Computed values

* surface of dried amorphous SiO2, with exposed Si atoms under strain and 1.4 free OH per square nanometre, C atom (bonded to 3 H and C; one of 3 alike) of intact adsorbed (2,4-dimethylpentadienyl)(ethylcyclopentadienyl)ruthenium, at a coverage of 0.69/nm²: r2SCAN ΔSCF on r2SCAN+rVV10 geometries (remark: its lab check passed, but had no case like this; one small patch, and a learned potential made the glass; the surface is metastable, as it has a lower form) C 1s XPS peak position on a binding-energy scale zeroed at the adsorbate-free surface's vacuum level and calibrated with one measured line 291.32 eV
* GaF3 in the amorphous phase, reaction Ga* + 3 F* + CH4(g) → Ga vacancy + GaF2(CH3)(g) + HF(g) at a top Ga atom (originally bonded to 5 F), cell area 1.39 nm²: ωB97M-V//r2SCAN+rVV10 (remark: r2SCAN+rVV10 missed its lab check on which materials etch; one site of one small amorphous model) energy change of the overall reaction per etched atom 3.46 eV
* SiH2Cl2* dissociation into SiH2Cl* + Cl* on ScSi(010) (Sc/Si termination, c < a < b setting): optB88-vdW//rev-vdW-DF2 (remark: not checked against measurements; the program warned about an electronic state) reaction energy E_rxn, non-interacting separate adsorbates -0.81 eV
* gaseous Ta(NtBu)Cl, name: (tert-butylimido)chlorotantalum: PBE0-D3(BJ)//ωB97X-D3(BJ) (remark: not checked against measurements) vertical ionization energy 7.02 eV, IE_ad 6.79 eV, electron affinity at the fixed neutral geometry 1.28 eV, adiabatic electron affinity EA_ad 1.57 eV, E(neutral) − E(anion) at the anion's equilibrium geometry 1.84 eV
* non-crystalline InGaZnO4 formed by cooling at 270 kelvin per picosecond, In atom (bonded to 5 O at 2.09 to 2.23 Å), sample 3, generated by quenching, no defect introduced: r2SCAN (remark: such values missed their lab check, which had only other elements; a learned potential made the glass) nuclear quadrupole interaction constant C_Q(¹¹⁵In) 234 MHz, ηQ 0.48
* DMAC on Ge(110) with every top-layer Ge atom capped by one H, undissociated, 0.74 molecules/nm²: rev-vdW-DF2//r2SCAN+rVV10 (remark: not checked against measurements) adsorption energy relative to ½ [AlMe2Cl]2 0.13 eV
* Pt5AgP (platinum silver phosphide) (P4/mmm), structure optimized with r2SCAN: LAK (remark: the lattice has imaginary phonons at 295 K in one or more functionals) average Fermi velocity 5.77 ×10⁵ m/s
* the reaction CH3CH* → CH3* + CH* on Pt(111): r2SCAN+rVV10//rev-vdW-DF2 (remark: not checked against measurements) reaction energy E_rxn, non-interacting separate adsorbates -0.52 eV